K<sub>2</sub>SnTe<sub>2</sub> (space group Cmc2<sub>1</sub>) was studied in r2SCAN+rVV10, where its conduction-band effective mass equals 0.47 m₀. defect chalcopyrite zinc thiogallate was studied in HSE06 with spin-orbit coupling where it matters, over all directions, where its conduction-band effective mass equals 0.25 m₀. InPS<sub>4</sub> (space group I-4) was studied in DFT-r2SCAN, where its conduction-band effective mass equals 0.68 m₀. Within r2SCAN, without spin-orbit coupling, over all directions, MgSn2O5 (space group Cmcm) is found to have a conduction-band effective mass of 0.30 m₀. Within r2SCAN+rVV10, without spin-orbit coupling, over all directions, Cs3Sn2I7 (space group I4/mmm) is found to have a conduction-band effective mass of 0.20 m₀. laurionite (lead hydroxide chloride) was studied in r2SCAN, without spin-orbit coupling, over all directions, where its conduction-band effective mass equals 0.96 m₀. strontium zinc oxide (SrZnO<sub>2</sub>) (space group Pnma) was studied in HSE06 with spin-orbit coupling where it matters, over all directions, where its conduction-band effective mass equals 0.35 m₀. Within HSE06 with spin-orbit coupling where it matters, over all directions, In<sub>3</sub>VO<sub>7</sub> (space group Cmcm) is found to have a conduction-band effective mass of 1.37 m₀. CuIn<sub>2</sub>AsTe<sub>2</sub> (space group Cm) (carriers: electrons) was studied in HSE06 with spin-orbit coupling where it matters, over all directions, where its conduction-band effective mass equals 0.06 m₀. Within DFT-r2SCAN, InAlP<sub>2</sub> (space group P-4m2) is found to have a conduction-band effective mass of 0.43 m₀. Within DFT-r2SCAN, Zn<sub>4</sub>TeS<sub>3</sub> (space group P-43m) is found to have a conduction-band effective mass of 0.20 m₀. BaInGeF (space group P3m1) was studied in HSE06 with spin-orbit coupling where it matters, over all directions, where its conduction-band effective mass equals 0.06 m₀. Sc<sub>3</sub>MoN<sub>4</sub> (space group P2/c) was studied in HSE06 with spin-orbit coupling where it matters, over all directions (remark: without spin-orbit coupling), where its conduction-band effective mass equals 0.81 m₀. rutile germanium oxide was studied in DFT-r2SCAN, where its conduction-band effective mass equals 0.28 m₀. Within DFT-r2SCAN, Ca<sub>4</sub>Ta<sub>2</sub>O<sub>9</sub> (space group P-3c1) is found to have a conduction-band effective mass of 5.40 m₀. strontium gallium tantalate (Sr<sub>2</sub>GaTaO<sub>6</sub>) (space group I4/m) was studied in HSE06 with spin-orbit coupling where it matters, over all directions, where its conduction-band effective mass equals 1.59 m₀.